## ZnTe (F-43m), carriers: holes
a model fitted to full electron-phonon transport (PBEsol, on bands fitted to HSE06's, with spin-orbit coupling) results
maximum p-type power factor (direction-averaged, from a model fitted to full matrix elements): 13 μW/(cm K²)

## W2B2Se5S (P3m1), carriers: holes
a model fitted to full electron-phonon transport (PBEsol, on bands fitted to HSE06's, with spin-orbit coupling) results
maximum p-type power factor (direction-averaged, from a model fitted to full matrix elements): 42 μW/(cm K²)

## inverse perovskite LiSrH3 (Pm-3m), carriers: holes
a model fitted to full electron-phonon transport (PBEsol, on bands fitted to HSE06's) results
maximum p-type power factor (direction-averaged, from a model fitted to full matrix elements): 32 μW/(cm K²)

## NaScS2 (R-3m), carriers: holes
a model fitted to full electron-phonon transport (PBEsol, on bands fitted to HSE06's, with spin-orbit coupling) results
maximum p-type power factor (direction-averaged, from a model fitted to full matrix elements): 4.7 μW/(cm K²)